Crystal & Space group & Functional & Remark & Energy of mixing from GeSiO4 and SnSiO4 in the P21/c structure [meV/atom] \\
\hline
SnGeSi$_{2}$O$_{8}$ & P-1 & SCAN & doubtful: it includes the strain energy of another functional's geometry & 18.23 \\